Simulation summary

PBEsol predicts that Ti5Pb in Cmmm (+0.5% biaxial strain in the (001) plane) has a calculated electronic band gap of 0.0 eV.